Computed values

Compound & Space group & Method & Result \\
\hline
tetragonal ZrTiCo2Ir2Zn2 & P-4m2, no. 115 & r2SCAN meta-GGA & modulus of the cobalt nuclear quadrupole coupling e²Qq/h 6.94 MHz; Co NQR frequency ν_NQR (highest line) 1.38 MHz \\
RbBr6Cl & P1 & r2SCAN+rVV10 & modulus of the chlorine nuclear quadrupole coupling e²Qq/h 34.7 MHz; Cl NQR frequency ν_NQR (highest line) 19.7 MHz \\
tetragonal PdPtZn2 & P4/mmm, no. 123 & r2SCAN meta-GGA & modulus of the zinc nuclear quadrupole coupling e²Qq/h 7.22 MHz; Zn NQR frequency ν_NQR (highest line) 1.98 MHz \\
tetragonal YbAsO4 & I41/amd, no. 141 & r2SCAN meta-GGA & modulus of the oxygen nuclear quadrupole coupling e²Qq/h 7.93 MHz; O NQR frequency ν_NQR (highest line) 2.37 MHz \\
monoclinic Tl2ThI4Cl2 & C2/m, no. 12 & r2SCAN+rVV10 & modulus of the chlorine nuclear quadrupole coupling e²Qq/h 5.30 MHz; Cl NQR frequency ν_NQR (highest line) 2.74 MHz \\
orthorhombic Ba2SrF6 & Immm, no. 71 & r2SCAN meta-GGA & modulus of the strontium nuclear quadrupole coupling e²Qq/h 8.41 MHz; Sr NQR frequency ν_NQR (highest line) 1.35 MHz \\
monoclinic CsMgZnCl5 & C2/c, no. 15 & r2SCAN+rVV10 & modulus of the magnesium nuclear quadrupole coupling e²Qq/h 8.64 MHz; Mg NQR frequency ν_NQR (highest line) 2.30 MHz; Vzz at the Zn nucleus -0.97 ×10²¹ V/m²; asymmetry parameter of the electric field gradient at Zn 0.57; modulus of the zinc nuclear quadrupole coupling e²Qq/h 2.85 MHz; Zn NQR frequency ν_NQR (highest line) 0.810 MHz \\
trigonal LaBiO2S & P3m1, no. 156 & r2SCAN meta-GGA & modulus of the bismuth nuclear quadrupole coupling e²Qq/h 76.1 MHz; Bi NQR frequency ν_NQR (highest line) 12.7 MHz; Vzz at the S nucleus 1.84 ×10²¹ V/m²; asymmetry parameter of the electric field gradient at S 0.00; modulus of the sulfur nuclear quadrupole coupling e²Qq/h 3.09 MHz; S NQR frequency ν_NQR (highest line) 1.55 MHz \\